Simulation summary

* the first intermediate in the aqueous cleavage of the Si-O bond of Si(OSiH3)3-OH (a cluster model of SiO2) by NH2O⁻, 3 further explicit waters, etchant at 1 mol/L, associative path; at this point: adduct: ωB97M-V/SMD//B3LYP-D4 WBI(Si–O_leaving) 0.69, IAO partial charge of the central Si 1.84 e, IAO atomic charge on the departing O atom -0.91 e